DFT results

Ca2CoWO6 in P21/c / r2SCAN+U / upper limit of the phonon spectrum 820 cm-1 / DOS-weighted average phonon frequency ω$_{av}$ 341 cm-1 / Debye temperature from the mean phonon frequency 655 K / largest gap in the vibrational density of states (VDOS) 90 cm-1 / zero-point energy (ZPE) 63.5 meV/atom / mass-specific isochoric heat capacity at 298 K 0.466 J/g·K
Cs3CdBr5 in I4/mcm / r2SCAN+rVV10 / upper limit of the phonon spectrum 206 cm-1 / maximum longitudinal phonon frequency at the Gamma point 206 cm-1 / DOS-weighted average phonon frequency ω$_{av}$ 75 cm-1 / Debye temperature from the mean phonon frequency 144 K / largest gap in the vibrational density of states (VDOS) 72 cm-1 / zero-point energy (ZPE) 14.0 meV/atom
triclinic Se$_2$S in P1 / r2SCAN+rVV10 / upper limit of the phonon spectrum 380 cm-1 / DOS-weighted average phonon frequency ω$_{av}$ 162 cm-1 / Debye temperature from the mean phonon frequency 312 K / largest gap in the vibrational density of states (VDOS) 49 cm-1 / zero-point energy (ZPE) 30.2 meV/atom / mass-specific isochoric heat capacity at 298 K 0.366 J/g·K
AgCo2F6 in P-1 / r2SCAN+U (remark: may be too low, without LO-TO splitting) / upper limit of the phonon spectrum 444 cm-1
cubic Ba$_2$MnTeO$_6$ in Fm-3m / r2SCAN+U / upper limit of the phonon spectrum 687 cm-1 / maximum longitudinal phonon frequency at the Gamma point 667 cm-1 / DOS-weighted average phonon frequency ω$_{av}$ 299 cm-1 / Debye temperature from the mean phonon frequency 573 K / largest gap in the vibrational density of states (VDOS) 65 cm-1 / zero-point energy (ZPE) 55.6 meV/atom
tetragonal AgGaSe$_2$ (silver selenogallate) in P-4m2 / r2SCAN+rVV10 / upper limit of the phonon spectrum 285 cm-1 / maximum longitudinal phonon frequency at the Gamma point 285 cm-1 / DOS-weighted average phonon frequency ω$_{av}$ 139 cm-1 / Debye temperature from the mean phonon frequency 266 K / largest gap in the vibrational density of states (VDOS) 19 cm-1 / zero-point energy (ZPE) 25.8 meV/atom [lab value: AgGaSe2 (chalcopyrite, I-42d): Debye temperature 156 K]
triclinic RbTiBr$_3$ in P-1 / r2SCAN+U+rVV10 / upper limit of the phonon spectrum 257 cm-1 / DOS-weighted average phonon frequency ω$_{av}$ 109 cm-1 / Debye temperature from the mean phonon frequency 208 K / largest gap in the vibrational density of states (VDOS) 31 cm-1 / zero-point energy (ZPE) 20.2 meV/atom / mass-specific isochoric heat capacity at 298 K 0.324 J/g·K
orthorhombic Na$_3$LiP$_2$O$_7$ in C222$_1$ / DFT-r2SCAN / upper limit of the phonon spectrum 1199 cm-1 / maximum longitudinal phonon frequency at the Gamma point 1199 cm-1 / DOS-weighted average phonon frequency ω$_{av}$ 442 cm-1 / Debye temperature from the mean phonon frequency 849 K / largest gap in the vibrational density of states (VDOS) 151 cm-1 / zero-point energy (ZPE) 82.3 meV/atom
rock-salt scandium monoantimonide / r2SCAN+rVV10 / upper limit of the phonon spectrum 247 cm-1 / DOS-weighted average phonon frequency ω$_{av}$ 154 cm-1 / Debye temperature from the mean phonon frequency 296 K / largest gap in the vibrational density of states (VDOS) 25 cm-1 / zero-point energy (ZPE) 28.7 meV/atom / mass-specific isochoric heat capacity at 298 K 0.284 J/g·K
rhombohedral La$_2$CuPdO$_6$ in R-3 / DFT-r2SCAN (remark: has imaginary modes; may be too low, without LO-TO splitting) / upper limit of the phonon spectrum 581 cm-1
GaS in C2/m / r2SCAN+rVV10 / upper limit of the phonon spectrum 378 cm-1 / DOS-weighted average phonon frequency ω$_{av}$ 219 cm-1 / Debye temperature from the mean phonon frequency 420 K / largest gap in the vibrational density of states (VDOS) 34 cm-1 / zero-point energy (ZPE) 40.8 meV/atom / mass-specific isochoric heat capacity at 298 K 0.440 J/g·K [lab value: GaS (hexagonal, P63/mmc): Debye temperature 215 K]
double perovskite Sr$_2$DySbO$_6$ / DFT-r2SCAN / upper limit of the phonon spectrum 747 cm-1 / DOS-weighted average phonon frequency ω$_{av}$ 308 cm-1 / Debye temperature from the mean phonon frequency 591 K / largest gap in the vibrational density of states (VDOS) 79 cm-1 / zero-point energy (ZPE) 57.3 meV/atom / mass-specific isochoric heat capacity at 298 K 0.363 J/g·K
monoclinic Cu$_3$CrF$_8$ in C2 / r2SCAN+U (remark: has imaginary modes; may be too low, without LO-TO splitting) / upper limit of the phonon spectrum 576 cm-1
tetragonal Ca$_3$Mn$_2$Si$_3$O$_{12}$ in I4$_1$/a / r2SCAN+U / upper limit of the phonon spectrum 995 cm-1 / DOS-weighted average phonon frequency ω$_{av}$ 439 cm-1 / Debye temperature from the mean phonon frequency 843 K / largest gap in the vibrational density of states (VDOS) 130 cm-1 / zero-point energy (ZPE) 81.7 meV/atom / mass-specific isochoric heat capacity at 298 K 0.683 J/g·K
orthorhombic SrCuSn$_2$ in Cmcm / DFT-r2SCAN / upper limit of the phonon spectrum 203 cm-1 / DOS-weighted average phonon frequency ω$_{av}$ 110 cm-1 / Debye temperature from the mean phonon frequency 211 K / largest gap in the vibrational density of states (VDOS) 6 cm-1 / zero-point energy (ZPE) 20.5 meV/atom / mass-specific isochoric heat capacity at 298 K 0.250 J/g·K
monoclinic Mg$_4$W$_2$O$_9$ in C2/c / r2SCAN+U / upper limit of the phonon spectrum 854 cm-1 / maximum longitudinal phonon frequency at the Gamma point 851 cm-1 / DOS-weighted average phonon frequency ω$_{av}$ 385 cm-1 / Debye temperature from the mean phonon frequency 739 K / largest gap in the vibrational density of states (VDOS) 12 cm-1 / zero-point energy (ZPE) 71.7 meV/atom